Computed values

formula & space group & system & measured & theory & work function Φ [eV] \\
\hline
rock-salt HfN & Fm-3m & (100) surface & HfN (Fm-3m): work function 3.7 eV & r²SCAN & 2.11 \\